- SbSiSe3(10-17) surface (#148), top layer Se, then Se (out of SiSe), Si (out of SiSe), SbSe and Se, from the bulk band edges: HSE ionisation energy 5.25 eV
- CrLaOS2(100) surface (#62), top layer S, then Cr, from the bulk band edges: HSE ionisation energy 5.76 eV
- BaCa2Ge3O9 (P-1), (010) surface, ending in O over O, Ba, Ge and O, from the bulk band edges: HSE ionisation energy 7.59 eV
- TeSe2 (R-3m), (10-17) surface, ending in Se over Te, from the bulk band edges: HSE ionisation energy 5.36 eV
- Ba2GeP2(010) surface (#14), top layer Ba, then Ba and 2 P, from the bulk band edges: r2SCAN+rVV10 ionisation energy 2.55 eV
- BiCa2Na3O6(103) surface (#70), top layer O, then Na3Ca2BiO4, from the bulk band edges: r²SCAN ionisation energy 5.23 eV
- ZnTe(10-11) surface (#181), top layer half a layer of Zn, then Zn and Te, from the bulk band edges: HSE ionisation energy 5.39 eV [experimental value: ZnTe (F-43m): ionisation energy 5.79 eV]
- AlGa3N4(010) surface (#6), top layer Ga2N2, then GaAlN2, from the bulk band edges: r²SCAN ionisation energy 6.14 eV